First-principles data

Na<sub>4</sub>Hg<sub>3</sub>Ga in No. 166 was studied in DFT-r2SCAN, where its ρ<sub>calc</sub> equals 7.00 g/cm^3, its energy relative to competing phases equals 38 meV atom⁻¹, its cohesive energy (E<sub>coh</sub>) equals 1.27 eV atom⁻¹ and its D(E<sub>F</sub>) equals 0.35 per eV per atom.
YB<sub>3</sub>O<sub>6</sub> in No. 72 was studied in DFT-r2SCAN, where its ρ<sub>calc</sub> equals 3.69 g/cm^3, its energy relative to competing phases equals 0 meV atom⁻¹ and its cohesive energy (E<sub>coh</sub>) equals 6.94 eV atom⁻¹.
Within DFT-r2SCAN, NaPtAs in No. 109 is found to have a ρ<sub>calc</sub> of 7.65 g/cm^3, a cohesive energy (E<sub>coh</sub>) of 3.74 eV atom⁻¹ and a D(E<sub>F</sub>) of 0.29 per eV per atom.
Within DFT-r2SCAN, ThRh<sub>2</sub>Ge<sub>2</sub> in No. 139 is found to have a ρ<sub>calc</sub> of 10.69 g/cm^3, an energy relative to competing phases of 23 meV atom⁻¹, a cohesive energy (E<sub>coh</sub>) of 5.84 eV atom⁻¹ and a D(E<sub>F</sub>) of 0.64 per eV per atom.
Within DFT-r2SCAN, Sr<sub>2</sub>AgAuP<sub>2</sub> in No. 51 is found to have a ρ<sub>calc</sub> of 6.46 g/cm^3, an energy relative to competing phases of 5 meV atom⁻¹, a cohesive energy (E<sub>coh</sub>) of 3.74 eV atom⁻¹ and a D(E<sub>F</sub>) of 0.00 per eV per atom.
Within r2SCAN+rVV10, NpPtSb in No. 216 is found to have a ρ<sub>calc</sub> of 12.48 g/cm^3 and a cohesive energy (E<sub>coh</sub>) of 5.62 eV atom⁻¹.
Within DFT-r2SCAN, Ce2FeSb4 in P-4m2 is found to have a ρ<sub>calc</sub> of 7.11 g/cm^3, an energy relative to competing phases of 39 meV atom⁻¹, a cohesive energy (E<sub>coh</sub>) of 4.04 eV atom⁻¹ and a D(E<sub>F</sub>) of 0.45 per eV per atom.
Within DFT-r2SCAN, Na<sub>2</sub>Cd(CO<sub>3</sub>)<sub>2</sub> in No. 148 is found to have a ρ<sub>calc</sub> of 3.65 g/cm^3, an energy relative to competing phases of 6 meV atom⁻¹ and a cohesive energy (E<sub>coh</sub>) of 4.93 eV atom⁻¹.
Within DFT-r2SCAN, LiZnP in No. 216 is found to have a ρ<sub>calc</sub> of 3.77 g/cm^3 and a cohesive energy (E<sub>coh</sub>) of 2.66 eV atom⁻¹.
Within DFT-r2SCAN, Cs<sub>2</sub>RbHgF<sub>6</sub> in No. 225 is found to have a ρ<sub>calc</sub> of 5.02 g/cm^3 and a cohesive energy (E<sub>coh</sub>) of 3.12 eV atom⁻¹.
Within r2SCAN+rVV10, Cs<sub>2</sub>CdTe<sub>4</sub> in No. 122 is found to have a ρ<sub>calc</sub> of 4.64 g/cm^3, an energy relative to competing phases of 61 meV atom⁻¹ and a cohesive energy (E<sub>coh</sub>) of 2.60 eV atom⁻¹.
NbSe<sub>2</sub> in No. 164 was studied in r2SCAN+D4, where its ρ<sub>calc</sub> equals 5.98 g/cm^3, its energy relative to competing phases equals 6 meV atom⁻¹ and its D(E<sub>F</sub>) equals 0.30 per eV per atom. In experiments on NbSe2 (2H, P63/mmc), the density is 6.3 g/cm³.